First-principles data

Calculations on Al3Cu3SeS5 in P31m with HSE06 hybrid DFT yield a calculated density of 4.150 g/cm^3, an average nearest-neighbor distance of 2.315 Å, a unit-cell edge length a of 6.127 Å, a lattice parameter c of 6.288 Å and an average nearest-neighbor distance at the 6-coordinate Al site of 2.450 Å.